## gas-phase reaction WF3Cl3 → WF2Cl3 + F
a collision-limit estimate on CCSD(T)//PBE0-D3(BJ) results
remark: not checked against measurements
log10 of an upper bound on the high-pressure rate constant in s⁻¹ at 200 °C: -25.7
log10 of an upper bound on the high-pressure rate constant in s⁻¹ at 300 °C: -18.2
log10 of an upper bound on the high-pressure rate constant in s⁻¹ at 400 °C: -12.9